First-principles data

amorphous InGaZnO4 (cooled at 3 K/ps), Ga atom (bonded to 5 O; 3.75 Å from the defect) at an O vacancy (charge +2; the missing O was bonded to 3 In; nearest metals In at 1.9 Å, In at 2.3 Å, In at 2.3 Å, Ga at 3.0 Å and Ga at 3.5 Å); HSE06 on r²SCAN geometries (remark: such values missed their lab check; a learned potential made the glass); ⁷¹Ga QCC (C_Q): 6.6 MHz
bare TiN (100) substrate, C atom (bonded to 2 H, N and C) of intact adsorbed BuNH2, coverage 0.86 per nm²; r²SCAN on r²SCAN+rVV10 geometries; net Bader charge of the carbon atom in the ground state: 0.36 e
monoclinic HfO2, silver interstitial defect (Ag_i), net spin 1 μB at charge 0 and 0 μB at charge -1; DD-r²SCAN (remark: one charge is never the lowest (negative U); the host also self-traps holes; such values missed their lab check); vertical luminescence energy for valence-band hole capture, initial defect charge -1: 3.64 eV; vertical optical transition energy for hole ionization at q = 0: 6.23 eV
CHOH adsorbed on Mo(110) precovered with 6.2 O per nm², 1.12 nm² cell; optB88-vdW//rev-vdW-DF2 (remark: the same calculation in rev-vdW-DF2 missed its lab check on clean surfaces); reaction energy to form it from the gases CH4, H2O and H2: 1.22 eV
2-electron reduction of [Ge(OH)3(H2O)2]⁺ to [Ge(OH)3]⁻ and 2 H2O in aqueous solution; r²SCAN-D4/SMD//B3LYP-D4 with 12 explicit outer waters (remark: the method's mean absolute error on like measurements is 0.30 V); standard electrode potential vs SHE: -0.51 V
a-In–Ga–Zn–O with cation ratio In:Ga:Zn = 1:3:6, Zn atom (bonded to 4 O at 1.95 to 2.03 Å), defect-free, quenched sample 3; HSE06 on r²SCAN geometries (remark: such values missed their lab check; a learned potential made the glass); ⁶⁷Zn quadrupole coupling constant (C_Q): 16.1 MHz
gas-phase reaction LaCl2(NMe2) → LaCl2 + NMe2; CCSD(T)//PBE0-D3(BJ) (remark: not checked against measurements); bond dissociation enthalpy (BDE) at 298 K: 366.8 kJ mol⁻¹
3-atom Sb cluster on α-cristobalite SiO2(101) at 4.9 F nm⁻², unreacted with the surface; DFT-PBEsol (remark: the same calculation in r2SCAN+rVV10 missed its lab check); energy of the heaped or upright form less the flat-lying form: 0.00 eV
amorphous SiO2 (OH/Si = 1/6, modeled as Si36O75H6), one Kr atom, at one cell's bottleneck, in a ring of 9 Si and 9 O atoms, centred 2.09 Å from the nearest atom of the undisturbed glass, closest contact Kr to O 2.74 Å; rev-vdW-DF2 on r²SCAN+rVV10 geometries (remark: not checked against measurements; the glass is a bond-switching model); permeation energy barrier ΔE_perm (top of the easiest pathway through the glass, with the free gas as zero): 1.91 eV; percolation barrier for diffusion through the glass, measured from the deepest site: 2.07 eV
rutile MgF2 (P4_2/mnm), phosphorus interstitial defect (P_i), with the pure elements as reservoirs; rev-vdW-DF2 with HSE06 band edges (remark: a lower state may be missing; not checked against measurements); E_form (EF at midgap): 6.10 eV; stable charge state q at midgap EF: 1 e
otherwise H-passivated Ge(001)-2×1 surface, reaction SiH4(g) → SiH3* + H* (dissociative adsorption; SiH3 goes to the Ge atom and H to the Sn atom) at the two atoms of one dimer (bare Ge and bare Sn), 2.56 nm² cell; transition-state theory on rev-vdW-DF2//r²SCAN+rVV10 (remark: r2SCAN+rVV10 missed its lab check on barriers); log10 of the reaction rate per free site in s⁻¹ from the gas at 1 Torr and 300 °C: -8.2; log10 of the reaction rate per free site in s⁻¹ from the gas at 1 Torr and 400 °C: -6.5; log10 of the reaction rate per free site in s⁻¹ from the gas at 1 Torr and 500 °C: -5.3; log10 k_ads→TS (k in s⁻¹) at 300 °C: -1.0; log10 k_ads→TS (k in s⁻¹) at 400 °C: 0.9; log10 k_ads→TS (k in s⁻¹) at 500 °C: 2.3
surface reaction CNH(ads) → NH(ads) + C(ads) on Si-terminated IrSi(011) (lattice constants b < a < c); harmonic transition-state theory on optB88-vdW//rev-vdW-DF2 (remark: the same calculation in rev-vdW-DF2 missed its lab check on barriers); log10(kf/s⁻¹) at 200 °C: -10.4; log10(kf/s⁻¹) at 300 °C: -6.3; log10(kf/s⁻¹) at 400 °C: -3.4; log10(k_rev/s⁻¹) at 300 °C, per site at unit coverages: 9.4
Hf5CuPb3 (P6_3/mcm), r2SCAN structure; r²SCAN + SOC + Boltzmann transport with a constant relaxation time (remark: the same calculation in r2SCAN missed its lab check on Hall coefficients for a constant mean free path; a component's sign depends on the scattering that is assumed; may not be converged; so anisotropic that a polycrystal's value can lie far from the mean); ordinary Hall coefficient R0 at 295 K in a weak field parallel to a (negative for electron-like carriers): -0.622 ×10⁻¹⁰ m³/C; RH (ordinary, B → 0, B ∥ c, T = 295 K, negative if electron-like): -5.91 ×10⁻¹⁰ m³/C; direction-averaged ordinary low-field Hall coefficient RH at 295 K (negative for electrons): -2.38 ×10⁻¹⁰ m³/C
Y-doped layered hexagonal GaN (16.7% of cation sites, layers held flat), clamped to the wurtzite phase's (0001) plane at +2% biaxial strain, one quasi-random Ga40Y8N48 cell; DFT-PBEsol (remark: not checked against measurements); film energy relative to the wurtzite-type film: 336.3 meV per formula unit
gaseous Mg(OH)(OiPr), name: hydroxo(isopropoxo)magnesium; binary-encounter-Bethe (BEB) theory on Hartree-Fock orbitals with an ωB97M-V threshold (remark: not checked against measurements); electron collisional ionisation rate coefficient in a Maxwellian plasma with kT_e = 2 eV: 3.5e-16 m³/s; electron collisional ionisation rate coefficient in a Maxwellian plasma with kT_e = 3 eV: 2.7e-15 m³/s; electron collisional ionisation rate coefficient in a Maxwellian plasma with kT_e = 5 eV: 1.8e-14 m³/s; electron collisional ionisation rate coefficient in a Maxwellian plasma with kT_e = 10 eV: 9.4e-14 m³/s
polar orthorhombic HfO2 (space group 29) with cation-site Mg at 3.12% and compensating O vacancies on 1.56% of the O sublattice, (001) film at +3% biaxial strain, one quasi-random Hf31MgO63 cell; DFT-PBEsol (remark: not checked against measurements); a: 5.377 Å; cell length b: 5.166 Å; lattice constant c: 4.974 Å